First-principles data

Vacancy-trapped carbon in Ag (space group #225) was studied in r²SCAN (remark: not checked against measurements; a site further from the vacancy may bind it more), where its log10 of the vacancy-to-host-atom ratio at which half of the carbon is trapped at 100 °C equals -1.8, its log10 of the vacancy-to-host-atom ratio at which half of the carbon is trapped at 400 °C equals -1.4 and its log10 of the vacancy-to-host-atom ratio at which half of the carbon is trapped at 800 °C equals -1.2.
C trapped at a vacancy of Si in Pd2Si (space group P-62m) (the lowest of the inequivalent Si sites) was studied in r²SCAN (remark: not checked against measurements), where its log10 of the vacancy-to-host-atom ratio at which half of the carbon is trapped at 100 °C equals -9.5, its log10 of the vacancy-to-host-atom ratio at which half of the carbon is trapped at 400 °C equals -5.9 and its log10 of the vacancy-to-host-atom ratio at which half of the carbon is trapped at 800 °C equals -4.3.
C trapped at a vacancy of Si in VSi2 (space group P6222) was studied in r²SCAN (remark: not checked against measurements), where its log10 of the vacancy-to-host-atom ratio at which half of the carbon is trapped at 100 °C equals -25.3, its log10 of the vacancy-to-host-atom ratio at which half of the carbon is trapped at 400 °C equals -14.7 and its log10 of the vacancy-to-host-atom ratio at which half of the carbon is trapped at 800 °C equals -9.8.